Calculated properties

Crystal, Symmetry, Case, Theory, Remark, net magnetization [μB per atom]
Ba2BiO6Os, R-3, -0.75% uniaxial strain parallel to [1-100], SOGGA, not the ground state, 0.30
Al3Hf2Mn2, P6/mmm, -, PBEsol, not the ground state, 0.61
NbTiMn4, F-43m, -, WC, -, 0.20
VWCo2Sb2, P-4m2, -, rSCAN, -, 0.50
ZrTiVS6, P3m1, on the lattice of ZrTiSnS6, rVV10, -, 0.11
Cl6TiZr, Fm-3m, -, LDA, not the ground state, 0.19
CuTiZn, P4mm, lattice parameters set to TiRhZn values, AM05, -, 0.10
Ru3Si, Fm-3m, -, PBEsol, -, 0.39